Calculated properties

Hf8Al (#139); r2SCAN; bulk resistivity times mean free path along the axis where the product is largest 18.3 ×10⁻¹⁶ Ω m²
Ba3Fe2NpO9 (#164); r2SCAN+U; Fe–O nearest-neighbor distance 1.97 Å; Np–O nearest-neighbor distance 2.07 Å; Ba–O nearest-neighbor distance 2.83 Å
VW4Mo (C2/m); r2SCAN; ε″ (interband, 0.5 eV) 25; ε″ (interband, 0.75 eV) 25; ε″ (interband, 1 eV) 34; ε″ (interband, 1.25 eV) 34; ε″ (interband, 1.5 eV) 31; ε″ (interband, 2 eV) 24
VSe4I (C2/c); r2SCAN+rVV10; magnetization 0.009 T; spin polarization of the density of states at the Fermi level 68 %
C23H32N4 (#1); r2SCAN+rVV10; average volume per atom 8.3 Å³/atom
C6H8CdN10O4 (C2/c); r2SCAN+rVV10 shifted to the HSE06 gap; static refractive index n(0) 1.68; high-frequency dielectric constant 2.81; RI at 589 nm 1.70; Δn(λ → ∞) 0.185; Δn(589 nm) 0.195; Abbe value 43
C12H24Ca2CoN6O24 (P-1); r2SCAN+U+rVV10; elastic constant C24 -1.7 GPa; elastic constant C25 -1.6 GPa; elastic constant C26 -3.1 GPa; elastic constant C34 -11.0 GPa; elastic constant C35 -5.1 GPa; elastic constant C36 5.2 GPa
Hf3Ti2Ga3 (#193); r2SCAN; bulk resistivity times mean free path along the axis where the product is largest 33.8 ×10⁻¹⁶ Ω m²; current spin polarisation P -15 %
CeMn2GeN (Cmcm); r2SCAN; site-projected magnetic moment of Ce 0.91 Bohr magnetons
C10H8N2OS2 (#2); r2SCAN+rVV10 shifted to the HSE06 gap; n(589 nm) at 22° from the b axis 1.61; n(589 nm) at 31° from c 2.16; n(589 nm) at 29° from the a axis 2.30
AgTaWO6 (#163); r2SCAN shifted to the HSE06 gap; RI at 589 nm (polarization ⊥ c) 2.41; refractive index at 589 nm for light polarized along c 2.33
Cs2KInSb2 (#72); r2SCAN+rVV10; elastic shear modulus 7.4 GPa; tensile modulus 19.2 GPa; Poisson's ratio 0.29; calculated density 4.37 g/cc; bulk modulus under hydrostatic loading 15.1 GPa; universal elastic anisotropy index 1.2
Fe2RuGaC (#123); r2SCAN; ΔEf 0.04 eV per atom
NiPdO3 (#148); r2SCAN+U; density-of-states mass of conduction electrons 8.8 m_e; conduction band effective density of states Nc at 300 K 6.5e+20 cm⁻³; energy offset of the next same-spin conduction band 0.22 eV; hole eff. mass 3.7 m_e; hole density-of-states effective mass 11 m_e; effective density of states at the valence band edge at 300 K 8.9e+20 cm⁻³
MoNiGe (Pnma); r2SCAN; ε″ (interband, 0.5 eV) 73; ε″ (interband, 0.75 eV) 57; ε″ (interband, 1 eV) 37; ε″ (interband, 1.25 eV) 28; ε″ (interband, 1.5 eV) 27; ε″ (interband, 2 eV) 25
Sr2VS4 (#11); r2SCAN+rVV10; computed smallest direct band-gap energy Eg,dir 0.42 eV
SrBr2 (#62); r2SCAN+rVV10; electron m* (∥ c) 0.33 m_e; electron effective mass along the b axis 0.35 m_e; me*[100] 0.36 m_e
Ca2Ga2Se2S3 (#164); r2SCAN+rVV10; Vzz(Ca) -0.60 ×10²¹ V/m²; η of the EFG at Ca 0.00; unsigned quadrupole coupling constant (QCC) of Ca 0.589 MHz; max. NQR freq. (Ca) 0.126 MHz; Vzz(Ga) -7.41 ×10²¹ V/m²; η of the EFG at Ga 0.00
RbZnAuS2 (#67); r2SCAN+rVV10; effective hole mass parallel to a 0.17 m_e; hole effective mass along the c axis 2.6 m_e; hole mass along the b-axis 4.3 m_e
Rb3Ho2BiS6 (#12); HSE06 (remark: 4f levels left out); computed smallest direct band-gap energy Eg,dir 3.87 eV
Pd9SnBi2 (#123); r2SCAN; occupation n_4d per Pd atom 9.3; centroid of the occupied Pd 4d PDOS (EF = 0) -3.02 eV; occupation n_5s per Sn atom 1.4; centroid of the occupied Sn 5s PDOS (EF = 0) -8.05 eV; occupation n_5p per Sn atom 2.4; centroid of the occupied Sn 5p PDOS (EF = 0) -4.60 eV
Mg16CrAl12 (#160); r2SCAN; average volume per atom 19.5 Å³/atom
Mg2In2Ga15 (R-3m); r2SCAN; plasma energy 5.73 eV; RMS Fermi velocity 8.26 ×10⁵ m/s; ρλ 13.2 ×10⁻¹⁶ Ω m²; minimum plasma energy ħω_p 5.49 eV; Drude plasma energy (maximum over directions) 6.19 eV; ρλ product along the best axis 11.8 ×10⁻¹⁶ Ω m²
La3Pd2Sb4 (#12); r2SCAN+rVV10; reflectance at 450 nm 44 %; reflectance at 550 nm 47 %; reflectance at 633 nm 47 %; reflectance at 650 nm 46 %
Cs3KI4 (#65); r2SCAN + spin-orbit coupling; valence-band spin splitting Δv 0.00 meV; k-linear spin-splitting coefficient of the valence band 0.00 eV Å; spin-orbit-induced spin splitting in the conduction band 0.00 meV; spin-splitting coefficient αCB 0.00 eV Å
La3Rh2PtSn3 (P-62m); r2SCAN; plasma energy 2.90 eV; RMS Fermi velocity 3.88 ×10⁵ m/s; ρλ 24.8 ×10⁻¹⁶ Ω m²; minimum plasma energy ħω_p 2.44 eV; Drude plasma energy (maximum over directions) 3.64 eV; ρλ product along the best axis 16.4 ×10⁻¹⁶ Ω m²
Tl3Fe2Cl9 (P-3m1); r2SCAN+U+rVV10; ⟨μ_spin(Fe)⟩ including induced moments 5 Bohr magnetons
Zr2TiN (#71); r2SCAN; ΔEf -1.04 eV per atom
ZrTaNb6 (#38); r2SCAN (remark: metallic, and in good metals electrons carry most of the heat); B/G 5.86; compressional wave velocity 4.62 km s⁻¹; transverse speed of sound 1.72 km s⁻¹; Debye-averaged speed of sound 1.96 km s⁻¹; Debye characteristic temperature 220 K; minimal lattice thermal conductivity (k_min) 0.64 W/(m·K)
Zr2AuSb3 (#115); r2SCAN; Zr-4d N(EF) per eV per Zr atom 0.87; Au-5d N(EF) per eV per Au atom 0.12; Sb-5s N(EF) per eV per Sb atom 0.007; Sb-5p N(EF) per eV per Sb atom 0.23
K3AgPu2O9 (#164); r2SCAN; average volume per atom 15.2 Å³/atom
CsRbPdF6 (#156); r2SCAN shifted to the HSE06 gap; photon energy hν at the 1 per micron onset of direct absorption 4.66 eV; computed offset of the absorption onset above the band gap 0.12 eV; photon energy hν at the 10 per micron onset of direct absorption 6.00 eV; 589 nm absorption coefficient due to k-conserving transitions 0.00 per μm; limiting efficiency of a 0.5-micrometre-thick solar cell based on the direct absorption spectrum 0.0 %